Computed values

Q: What does CCSD(T)//ωB97X-D3(BJ) give for gas-phase ScCl2⁺ production via e⁻ + ScCl2(NCO) → ScCl2⁺ + NCO + 2e⁻ (remark: not checked against measurements)?
A: The thermodynamic threshold (T = 0 K) is 12.53 eV.